Calculations on BrI₆Na (space group R3̄m, rhombohedral) with PET-OMat-S (machine-learned potential) yield a formation energy of -0.51 eV per atom.